Computed values

[r2SCAN+rVV10] Zn3Te2Se (Cc, no. 9): calculated VBM–CBM gap = 1.72 eV